When a surface Mo atom (bonded to O and 10 Mo, and to N of the adsorbate; 1.1 Å below the adsorbate-free surface's top heavy atom) beside the adsorbed product of the step NH3 → NH2* + H* (NH3 dissociates at a bond to H) on 0.5 ML O(3-fold hollow)/Mo(110)-(2×1) (adsorbed at a surface density of 0.89 × 10¹⁴ per cm²) is calculated with PBEsol ΔSCF on r2SCAN+rVV10 geometries (remark: the product may have lower forms), the binding energy Eb of the molybdenum 3d5/2 level with respect to the Fermi energy after calibration to one experimental line is 228.10 eV and the EB(Mo 3d5/2) − EB(substrate Mo 3d5/2) is 0.20 eV.